Within r2SCAN meta-GGA, the (001) tetragonal MnAlSi2 surface in #129 (non-spin-polarized) is found to have a surface energy σ of 0.2 J/m^2.

the (110) cubic Ba8Zn4TaW3O24 surface in #221 was studied in r2SCAN meta-GGA, where its surface energy σ equals 1.0 J/m^2.

tetragonal LaOs2GeSi in #107 was studied in r2SCAN meta-GGA, where its B_0 equals 138 GPa.

the (021) orthorhombic InPO4 surface in #62 was studied in r2SCAN meta-GGA (remark: perhaps lowered by a distortion), where its surface energy σ equals 0.8 J/m^2.